Q: What does GGA-PBEsol give for InScO<sub>3</sub> (R32, No. 155)?
A: The compression modulus is 177 GPa.

Q: What does PET-OMat-S (machine-learned potential) give for RuPt2NiAl4 (Cmmm)?
A: The compression modulus is 182 GPa.

Task: estimate the r²SCAN result for chalcopyrite BeGeN<sub>2</sub>.
Answer: compression modulus 207 GPa

Task: estimate the r²SCAN result for cotunnite (PbCl<sub>2</sub>) (Pnma, No. 62) (under 8 GPa).
Answer: compression modulus 75 GPa
Experimentally, PbCl2 (Pnma) at ambient pressure has a bulk modulus of 34 GPa.

Q: What does GGA-PBEsol give for Sr<sub>2</sub>SH<sub>2</sub> (P-3m1, No. 164)?
A: The compression modulus is 45 GPa.

Task: estimate the PET-OMat-S (machine-learned potential) result for Sc4LiCu (Cmmm).
Answer: compression modulus 54 GPa

Q: What does MACE-MPA-0 (machine-learned potential) give for In<sub>4</sub>SnO<sub>8</sub> (C2/m, No. 12)?
A: The compression modulus is 98 GPa.

Task: estimate the GGA-PBEsol result for Li5PS (P4/mmm).
Answer: compression modulus 44 GPa

Task: estimate the GGA-PBEsol result for Pd<sub>2</sub>Cd<sub>5</sub>Cu (Cmmm, No. 65).
Answer: compression modulus 112 GPa

Q: What does GGA-PBEsol give for TiRuAl (Cmcm, No. 63)?
A: The compression modulus is 173 GPa.

Q: What does GGA-PBEsol give for SrCaCl2Br2 (P-1)?
A: The compression modulus is 24 GPa.

Q: What does EAM (force field) give for ZrTi3Pd2 (Amm2)?
A: The compression modulus is 143 GPa.

Q: What does MACE-MPA-0 (machine-learned potential) give for RbZnAuS<sub>2</sub> (Cmme, No. 67)?
A: The compression modulus is 22 GPa.

Task: estimate the GGA-PBEsol result for BaAlIn<sub>3</sub> (I4mm, No. 107).
Answer: compression modulus 45 GPa

Q: What does GGA-PBEsol give for La3AlC (Pm-3m)?
A: The compression modulus is 60 GPa.

Q: What does HSE give for La<sub>3</sub>Te<sub>2</sub>S (P-3m1, No. 164)?
A: The compression modulus is 66 GPa.

Task: estimate the GGA-PBEsol result for Sr<sub>2</sub>ZnNAs (P2<sub>1</sub>/m, No. 11).
Answer: compression modulus 56 GPa

Task: estimate the GGA-PBEsol result for InS (Pnnm, No. 58) (remark: doubtful: it relaxed to a cell whose proportions differ from the given one's by over 8%).
Answer: compression modulus 34 GPa

Task: estimate the GGA-PBEsol result for PtCu<sub>6</sub>Zn (P4/mmm, No. 123).
Answer: compression modulus 175 GPa

Task: estimate the GGA-PBEsol result for TiMo<sub>5</sub>Ir<sub>2</sub> (P-4m2, No. 115).
Answer: compression modulus 286 GPa

Q: What does SevenNet-l3i5 (machine-learned potential) give for BaSrPd<sub>2</sub>Ge<sub>6</sub> (Amm2, No. 38)?
A: The compression modulus is 62 GPa.

Q: What does HSE06+D3(BJ) give for I3BrCl4 (Pm)?
A: The compression modulus is 9 GPa.

Q: What does GGA-PBEsol give for ZnAl<sub>6</sub>SiN<sub>8</sub> (P-42m, No. 111)?
A: The compression modulus is 201 GPa.

Q: What does HSE give for Zn<sub>3</sub>Al (Pm-3m, No. 221)?
A: The compression modulus is 73 GPa.